At the DFT-HSE06 level, a C_{Si}-S_{C} pair in 4H-SiC (4H polytype, charge +1, spin 1/2, on the hexagonal site of C and the quasi-cubic site of Si, about Cs symmetry, nucleus: C with 3 C at 1.56 to 1.58 Å, part of the defect and with the most spin) shows a smallest-magnitude principal value of the ¹³C hyperfine tensor of 46.3 MHz, a middle principal component of the carbon-13 HFC tensor (ordered by magnitude) of 46.4 MHz, a ¹³C hyperfine principal value Azz (largest in magnitude) of 226 MHz and a core polarisation term of the ¹³C isotropic HFCC of -72.6 MHz.
At the DFT-HSE06 level, a Be_{C}-V_{C} pair in cubic diamond (C) (charge -2, spin 1, about C3v symmetry, nucleus: C with 4 C at 1.54 to 1.56 Å, 2.47 Å from the atom with the most spin, mean of 3 alike) shows a smallest-magnitude principal value of the ¹³C hyperfine tensor of 10.2 MHz, a middle principal component of the carbon-13 HFC tensor (ordered by magnitude) of 10.3 MHz, a ¹³C hyperfine principal value Azz (largest in magnitude) of 15.3 MHz and a core polarisation term of the ¹³C isotropic HFCC of -1.53 MHz.